DFT results

* SbNO in Cc: mBJ reciprocal of the direction-averaged inverse hole effective mass 3.594 m_e
* Al$_{2}$Cu$_{2}$Se$_{2}$TeS in P1, no. 1: r²SCAN reciprocal of the direction-averaged inverse hole effective mass 0.465 m_e, G$_{H}$ 31.29 GPa, VRH Young's modulus 81.69 GPa, excess enthalpy over a mechanical mixture of Cc CuAlSeTe and Cc CuAlSeS 18.45 meV atom⁻¹, ν$_{H}$ 0.305, v$_{L}$ (polycrystal) 4.878 km/s
* Sn$_{4}$CaO$_{9}$ in C2, no. 5: r²SCAN reciprocal of the direction-averaged inverse hole effective mass 4.108 m_e
* Ag$_{2}$CsBr$_{2}$Cl in Ama2, no. 40: r²SCAN reciprocal of the direction-averaged inverse hole effective mass 1.516 m_e, excess enthalpy over a mechanical mixture of Cmcm CsAg$_{2}$Br$_{3}$ and Cmcm CsAg$_{2}$Cl$_{3}$ 1.243 meV atom⁻¹
* Au$_{2}$SnF$_{8}$ in P$\bar{1}$, no. 2, two-dimensional crystal, layer count 2: HSE06+D3(BJ) (remark: doubtful) reciprocal of the direction-averaged inverse hole effective mass 5.344 m_e
* TlAsS2 in P-1: LDA reciprocal of the direction-averaged inverse hole effective mass 0.528 m_e
* GaIn$_{3}$BP$_{2}$As$_{3}$ in C2, no. 5: r²SCAN reciprocal of the direction-averaged inverse hole effective mass 0.137 m_e, excess enthalpy over a mechanical mixture of Imm2 In$_{3}$Ga$_{2}$P$_{2}$As$_{3}$ and Imm2 In$_{3}$B$_{2}$P$_{2}$As$_{3}$ -13.16 meV atom⁻¹
* CdHg2ZnS4 in I-42m: mBEEF reciprocal of the direction-averaged inverse hole effective mass 0.265 m_e
* YAgSSe in R-3m: rev-vdW-DF2 reciprocal of the direction-averaged inverse hole effective mass 1.041 m_e
* RbCdBiBrCl5 in P1: r²SCAN (remark: doubtful) reciprocal of the direction-averaged inverse hole effective mass 6.182 m_e
* Cd4HgSTe4 in R3m: EV93 reciprocal of the direction-averaged inverse hole effective mass 0.188 m_e
* Ga$_{3}$AlO$_{4}$ in C2, no. 5: HSE06 (remark: doubtful) reciprocal of the direction-averaged inverse hole effective mass 0.710 m_e
* Pt$_{3}$Hf$_{2}$S$_{7}$Se$_{3}$ in Cm, no. 8, two-dimensional crystal, 1 monolayer: r2SCAN+D3(BJ) reciprocal of the direction-averaged inverse hole effective mass 0.257 m_e
* chalcopyrite CuAlSe2 in I-42d: SCAN reciprocal of the direction-averaged inverse hole effective mass 0.471 m_e
* CaUO4 in R-3m: LDA (remark: doubtful) reciprocal of the direction-averaged inverse hole effective mass 1.711 m_e
* ZnIn$_{2}$Se$_{4}$ (zinc indium selenide) in P3m1, no. 156: mTASK reciprocal of the direction-averaged inverse hole effective mass 0.337 m_e
* Be$_{8}$SeO$_{7}$ in P3m1, no. 156: r²SCAN reciprocal of the direction-averaged inverse hole effective mass 0.777 m_e, median optical transition energy E$_{med}$ 11.77 eV, excess enthalpy over a mechanical mixture of P63mc BeO and P63mc BeSe 260.7 meV atom⁻¹
* TaInBaO$_{5}$ in C2/c, no. 15: r²SCAN reciprocal of the direction-averaged inverse hole effective mass 3.578 m_e
* LaBaS$_{2}$F in P4/nmm, no. 129: r2SCAN+SOC reciprocal of the direction-averaged inverse hole effective mass 1.520 m_e
* GaAlK$_{2}$Se$_{4}$ in C2, no. 5: PBEsol reciprocal of the direction-averaged inverse hole effective mass 1.033 m_e, G$_{H}$ 8.54 GPa, VRH Young's modulus 21.88 GPa, max. Γ phonon freq. (computed cell) 382.0 cm-1, excess enthalpy over a mechanical mixture of C2/c KGaSe$_{2}$ and C2/c KAlSe$_{2}$ 2.265 meV atom⁻¹, ν$_{H}$ 0.281
* ThNa$_{2}$K$_{2}$O$_{4}$ in C2/m, no. 12: PBEsol (remark: doubtful) reciprocal of the direction-averaged inverse hole effective mass 3.358 m_e
* Hf2TiSnS8 in C2/m: r2SCAN+D3(BJ) reciprocal of the direction-averaged inverse hole effective mass 0.888 m_e
* NaMg2AlSeS3 in Cm: PBEsol (remark: doubtful) reciprocal of the direction-averaged inverse hole effective mass 1.588 m_e
* WMoS4 in Pc, sheet, 1 layer: GLLB-SC reciprocal of the direction-averaged inverse hole effective mass 0.476 m_e
* IrMnZrGe in F$\bar{4}$3m, no. 216: PBEsol reciprocal of the direction-averaged inverse hole effective mass 0.245 m_e
* CdSiPAs in Cc, no. 9: PBEsol reciprocal of the direction-averaged inverse hole effective mass 0.184 m_e, G$_{H}$ 36.18 GPa, VRH Young's modulus 93.44 GPa, ν$_{H}$ 0.291, v$_{L}$ (polycrystal) 5.167 km/s
* SnO$_{2}$ (tin(IV) oxide) in I4$_{1}$/amd, no. 141: HSE06 (remark: doubtful) reciprocal of the direction-averaged inverse hole effective mass 3.220 m_e
* CoAsO$_{4}$ in C2/m, no. 12, two-dimensional crystal, layer count 2: rVV10 (remark: doubtful) reciprocal of the direction-averaged inverse hole effective mass 3.621 m_e
* CdCsBr$_{2}$Cl in P4/mmm, no. 123: LAK (remark: doubtful) reciprocal of the direction-averaged inverse hole effective mass 0.784 m_e
* Zr$_{2}$N$_{2}$O in I4/mmm, no. 139: r2SCAN+D3(BJ)-ATM+SOC (remark: doubtful) reciprocal of the direction-averaged inverse hole effective mass 0.753 m_e
* Sn$_{3}$Mg$_{2}$O$_{8}$ in C2/m, no. 12: r²SCAN (remark: doubtful) reciprocal of the direction-averaged inverse hole effective mass 2.154 m_e
* Ga$_{3}$NPAs in Imm2, no. 44: MGGAC reciprocal of the direction-averaged inverse hole effective mass 0.226 m_e